| Formula | Symmetry | System | Theory | Surface energy [J/m²] |
|---|---|---|---|---|
| Ga2ZnCuMn4 | R-3m | (0001) surface | r2SCAN | 1.47 |
| ordered HfTe0.5Se0.5 | P-6m2 | (20-23) surface | r2SCAN | 1.28 |
| Ni4FeHf | F-43m | (111) surface | r2SCAN | 2.28 |
| Co2MoTiGe2 | P-42c | (110) surface, no spin | r2SCAN+rVV10 | 3.11 |